## PbSb2O6 in R3
r²SCAN+rVV10 results
CBM effective mass: 1.82 m₀